First-principles data

Formula  Case  Theory  Remark  Core-level Cl 2p3/2 binding energy (from the vacuum level of the adsorbate-free surface, calibrated to one measured line) [eV]
dehydrated amorphous SiO2 with strained, exposed Si sites and 1.4 free OH/nm²  Cl atom (in Cl3Si; bonded to Si; accepting an H bond from O; one of 3 alike) of reacted SiCl4 (split into Cl3Si (on O) and Cl (on Si)), 0.69 nm⁻² coverage  HSE06 ΔSCF on r²SCAN+rVV10 geometries  its lab check passed, but had no case like this; one small patch, and a learned potential made the glass; the surface is metastable, as it has a lower form; other products may be lower  206.17
2×1-reconstructed Si(100) slab with both atoms of every dimer singly H-terminated  Cl atom (in Cl3In; bonded to In, and to Si of the surface) of reacted InCl3 (inserted into a surface Si-Si bond), 0.85 nm⁻² coverage  r²SCAN ΔSCF on r²SCAN+rVV10 geometries  its lab check passed, but had no case like this; other products may be lower  204.41
hydroxyl-terminated α-Al2O3(0001) at a bridging OH coverage of 15.3 nm⁻²  Cl atom (bonded to Al; accepting 2 H bonds from O) of intact adsorbed AlMe2Cl, 0.73 nm⁻² coverage  r²SCAN ΔSCF on r²SCAN+rVV10 geometries  its lab check passed, but had no case like this  202.75
hydroxylated (-111) surface of monoclinic HfO2 with 2.3 terminal and 2.3 bridging OH groups per nm²  Cl atom (bonded to Al) of intact adsorbed AlCl3, 0.76 nm⁻² coverage  r²SCAN ΔSCF on r²SCAN+rVV10 geometries  its lab check passed, but had no case like this  202.92